First-principles data

As2CdMg5P2 [P3m1] | r²SCAN+rVV10 | density 3.63 g/cm³ | cohesive energy 3.02 eV/atom
AlAu4Mn2Zn [P4/mmm] | GGA-PBE | density 12.60 g/cm³ | energy above competing phases 11 meV/atom | cohesive energy 3.25 eV/atom | states at Fermi level 0.37 per eV per atom
AgBr4Cu [P-1] | r²SCAN+rVV10 | density 5.27 g/cm³ | energy above competing phases 28 meV/atom | cohesive energy 2.54 eV/atom
cobalt(II) sulfide [P6_3mc] | r²SCAN | density 4.22 g/cm³ | energy above competing phases 23 meV/atom | cohesive energy 4.33 eV/atom; vs experiment: CoS (P63/mmc): density = 5.95 g/cm³, cohesive energy = 4.1 eV per atom
Au3Dy2In2Pt [P-4m2] | GGA-PBE | density 13.24 g/cm³ | energy above competing phases 30 meV/atom | states at Fermi level 0.50 per eV per atom
MgNiSb [R-3m] | r²SCAN+rVV10 | density 6.22 g/cm³ | cohesive energy 3.56 eV/atom | states at Fermi level 0.504 per eV per atom
sodium selenide [P-62m] | r²SCAN | density 2.92 g/cm³ | energy above competing phases 36 meV/atom | cohesive energy 2.79 eV/atom; vs experiment: Na2Se (C1, Fm-3m): density = 2.625 g/cm³; Na2Se (Fm-3m): cohesive energy = 2.72 eV per atom (heats of formation)
Br3NW [P-42_1m] | r²SCAN+rVV10 | density 5.70 g/cm³ | energy above competing phases 94 meV/atom | cohesive energy 4.00 eV/atom